1. elementary step *NH → *H + *N on the Si-terminated (110) surface of Mo5Si3: RPBE//rev-vdW-DF2 forward activation barrier from the adsorbed reactant 1.55 eV
2. In2O3 (amorphous), O atom (neighbours In at 2.04 Å (which has 5 O), In at 2.07 Å (5 O), In at 2.16 Å (5 O); 2.89 Å from the defect) at an O vacancy (charge 0; the missing O was bonded to 4 In; nearest metals In at 1.6 Å, In at 2.1 Å, In at 2.1 Å and In at 2.7 Å): HSE06 on r2SCAN geometries (remark: such values missed their lab check; a learned potential made the glass; it may ionize in a larger cell) C_Q (e²qQ/h) of ¹⁷O 4.50 MHz, quadrupolar asymmetry parameter η_Q 0.16